Calculated properties

According to r2SCAN+rVV10, Ta in place of Hf paired with N in place of O at the 180° domain wall on (010) in polar orthorhombic (Pca21) Hf0.5Zr0.5O2 (with the tetragonal pattern reversed and the polar layers in register, which is locally Pbca, cations ordered in planes that alternate along c, charge 0, defect at (0, 0, 0) and (0.25, -0.25, -0.25) of the non-polar parent's cell, 3-fold O site, one defect per 53 Å² of wall) has a shortest bond length of N in the energetically favored domain of 1.92 Å and a net atomic charge of N from Bader analysis, preferred domain of -1.59 e. At the r2SCAN+rVV10 level, N dopant on the O site at the 180° (010) domain wall in orthorhombic Pca2_1 HfO2 (opposite tetragonal distortion in the two domains, polar layers in registry, Pbca at the wall, q = -1, defect at (0.25, 0.75, 0.25) in the paraelectric parent cell, 3-fold O site, areal defect density 1/(53 Å²)) shows a minimum N bond length at the lowest-energy domain-wall site of 2.00 Å, a Bader charge of N at its most stable site at the domain wall of -1.71 e, a shortest bond length of N in the energetically favored domain of 1.99 Å and a net atomic charge of N from Bader analysis, preferred domain of -1.70 e.